Task: estimate the LAK on r2SCAN geometries result for an O atom (bonded to 1 Ga and 2 Zn at 1.79 to 1.92 Å) in amorphous InGaZnO4 of low density (4.75 g/cm³) (defect-free, quenched sample 4) (remark: such values missed their lab check; a learned potential made the glass).
Answer: quadrupole coupling C_Q of ¹⁷O -4.43 MHz